Compound, Case, Functional, Remark, Result
Ia-3 phase of In2O3 with boron incorporated at 3.12% of its indium sites (9.5×10²⁰ dopants per cm³), "ordered neutral dopants, site CN = 6 (O neighbors), undoped-host lattice (r2SCAN), site sym. 1, w/o SOC", r2SCAN, "not checked against measurements; another form is close in energy, and other methods may prefer it", impurity scattering potential for electrons (rms matrix element times cell volume) at q = 0.62 Å⁻¹ and 1.21 eV from the conduction band edge 71 eV Å³
γ-InSe (R3m) with 3.12 at.% of the Se sublattice occupied by Cl (5.3×10^20 cm^-3), "bulk layered crystal, neutral periodic doping, site neighboring 3 In on the upper (+z) half of its layer, lattice not relaxed after doping (undoped r2SCAN+rVV10), without SOC", TASK on r²SCAN+rVV10 geometries, not checked against measurements, impurity scattering potential for electrons (rms matrix element times cell volume) at q = 0.94 Å⁻¹ and 0.76 eV from the conduction band edge 63 eV Å³
2H-phase WSe2 (P63/mmc) with 2.08% O-for-Se substitution (dopant concentration 6.7×10²⁰ cm⁻³), "layered bulk, neutral dopants in a periodic supercell, undoped r2SCAN+rVV10 lattice parameters, without SOC", LAK on r²SCAN+rVV10 geometries, not checked against measurements, impurity scattering potential for electrons (rms matrix element times cell volume) at q = 0.64 Å⁻¹ and 0.01 eV from the conduction band edge 22 eV Å³
"Zn2SnO4 (P4122), with 3.12% of O replaced by Cl (1.5 × 10^21 cm^-3)", "neutral dopants in a periodic supercell, site with 3 Zn and 1 Sn neighbours, lattice fixed at the undoped host's r2SCAN values, site symmetry 1, without spin-orbit coupling", LAK on r²SCAN geometries, not checked against measurements, impurity scattering potential for electrons (rms matrix element times cell volume) at q = 0.81 Å⁻¹ and 1.69 eV from the conduction band edge 19 eV Å³
Zn2SnO4 (P4122) with Zr on 6.25% of the Zn sites (1.5×10²¹ cm⁻³), "periodic array of neutral dopants, site beside 6 O, at the undoped r2SCAN lattice, site symmetry 2, no spin-orbit coupling", HSE06 on r²SCAN geometries, "not checked against measurements; another form is close in energy, and other methods may prefer it", impurity scattering potential for electrons (rms matrix element times cell volume) at q = 0.81 Å⁻¹ and 1.69 eV from the conduction band edge 36 eV Å³
oxygen-doped 2H-MoS2 (P63/mmc) at a doping concentration of 2.3×10²¹ cm⁻³ (6.25% of S sites), "layered bulk, neutral dopants in a periodic supercell, undoped r2SCAN+rVV10 lattice parameters, without SOC", LAK on r²SCAN+rVV10 geometries, not checked against measurements, impurity scattering potential for electrons (rms matrix element times cell volume) at q = 1.14 Å⁻¹ and 0.02 eV from the conduction band edge 13 eV Å³
BP (F-43m) with 3.12% of the P atoms replaced by O (1.3×10²¹ cm⁻³), "ordered doping, neutral 3m-symmetry centers, lattice parameters constrained to undoped r2SCAN values, excluding spin-orbit coupling", LAK on r²SCAN geometries, not checked against measurements, impurity scattering potential for electrons (rms matrix element times cell volume) at q = 0.69 Å⁻¹ and 0.04 eV from the conduction band edge 94 eV Å³
"Si-doped AlN (P63mc, 2.78% of Al sites substituted, 1.3×10²¹ cm⁻³)", "neutral-dopant supercell, cell held at the pristine r2SCAN lattice, mirror-only site symmetry, spin-orbit coupling omitted", LAK on r²SCAN geometries, "not checked against measurements; another form is close in energy, and other methods may prefer it", impurity scattering potential for electrons (rms matrix element times cell volume) at q = 0.63 Å⁻¹ and 0.80 eV from the conduction band edge 46 eV Å³
AlSb (F-43m) with Te on 3.12% of the Sb sites (5.4×10²⁰ cm⁻³), "periodic array of neutral dopants, at the undoped r2SCAN+rVV10 lattice, no spin-orbit coupling", TASK on r²SCAN geometries, not checked against measurements, impurity scattering potential for electrons (rms matrix element times cell volume) at q = 1.02 Å⁻¹ and 0.02 eV from the conduction band edge 77 eV Å³
heavily S-doped InN (P6₃mc) at a doping level of 8.9×10²⁰ cm⁻³ (2.78% of N replaced), "periodically repeated neutral dopants, lattice constants fixed at the undoped r2SCAN values, no SOC", TASK on r²SCAN geometries, not checked against measurements, impurity scattering potential for electrons (rms matrix element times cell volume) at q = 0.55 Å⁻¹ and 1.44 eV from the conduction band edge 38 eV Å³